First-principles data

r2SCAN+rVV10 gives CrFe3As3 (Cm) a density of 7.02 g/cm³, an energy above competing phases of 67 meV/atom, a cohesive energy of 4.09 eV/atom and a states at Fermi level of 0.50 per eV per atom. r²SCAN predicts that Mn4H3 (P-42m) has a largest atomic moment of 3.00 μB, a magnetisation of 0.00 T, a size of the spin polarisation at Fermi level of 0.00 % and a lead of parallel spins over the best other order of -124 meV per magnetic atom. r²SCAN gives Hf4NbC4 (I4/m) a bulk modulus of 213 GPa. r²SCAN predicts that CaTm3Mn4C4 (P-4m2) has a density of 6.99 g/cm³, an energy above competing phases of 43 meV/atom and a states at Fermi level of 0.23 per eV per atom.